Simulation summary

crystal	symmetry	case	functional	result
orthorhombic Ba2SbTe2F3	Aem2	-	rev-vdW-DF2	computed electronic band gap 0.47 eV
calcite CaCO3	R-3c	temperature: 300	Boltzmann equation in PET-MAD, on a structure that the potential relaxed and DFT didn't	coherence (tunnelling) conductivity normalised to total κ_L at 300 K (BTE, MLIP force constants) 15 %; four-phonon scattering rate normalized to the total rate for heat-carrying phonons at 300 K (BTE with MLP force constants) 28 %; phonon mean free path at which the normalized cumulative κ_L reaches 0.5 (BTE with an MLFF, T = 300 K) 6.3 nm